[DFT-PBEsol] CaMgAsH (P4/nmm): hole mass (harmonic mean over directions) = 0.579 m_e, shear modulus (Hill average) = 30.76 GPa, Young's modulus (Hill average) = 75.56 GPa, elastic constant C11 = 111.9 GPa, elastic constant C12 = 15.59 GPa
[DFT-r2SCAN] K2CaTe2 (Ibam): hole mass (harmonic mean over directions) = 1.596 m_e